Simulation summary

Q: What does r2SCAN+rVV10 give for Au2F8Mg in #12?
A: The layer thickness d (between outermost atomic centres) is 2.91 Å, the interlayer d-spacing of the bulk is 5.19 Å and the shortest interatomic distance between layers is 2.60 Å.

Task: estimate the r2SCAN+rVV10 result for IrTe4W in #8.
Answer: layer thickness d (between outermost atomic centres) 3.79 Å, interlayer d-spacing of the bulk 6.73 Å and shortest interatomic distance between layers 3.91 Å

Task: estimate the r2SCAN+U+rVV10 result for Br2OV in #71.
Answer: layer thickness d (between outermost atomic centres) 3.57 Å, interlayer d-spacing of the bulk 6.37 Å and shortest interatomic distance between layers 3.81 Å

Q: What does r2SCAN+rVV10 give for GeO in Pca21?
A: The layer thickness d (between outermost atomic centres) is 2.31 Å, the interlayer d-spacing of the bulk is 5.27 Å and the shortest interatomic distance between layers is 3.75 Å.

Task: estimate the r2SCAN+U+rVV10 result for FeSi2O6 in C2/c.
Answer: layer thickness d (between outermost atomic centres) 6.65 Å, interlayer d-spacing of the bulk 9.16 Å and shortest interatomic distance between layers 2.85 Å

Task: estimate the r2SCAN+rVV10 result for BiCuHf in #139.
Answer: layer thickness d (between outermost atomic centres) 9.11 Å, monolayer strain on release from the crystal 0.0 %, interlayer d-spacing of the bulk 13.31 Å and shortest interatomic distance between layers 4.19 Å

Q: What does r2SCAN+U+rVV10 give for I4LiMn in #10?
A: The layer thickness d (between outermost atomic centres) is 3.38 Å, the interlayer d-spacing of the bulk is 6.61 Å and the shortest interatomic distance between layers is 4.05 Å.

Q: What does r2SCAN+rVV10 give for ordered CoTe0.5Se1.5 in #12?
A: The layer thickness d (between outermost atomic centres) is 3.26 Å, the interlayer d-spacing of the bulk is 5.30 Å and the shortest interatomic distance between layers is 3.32 Å.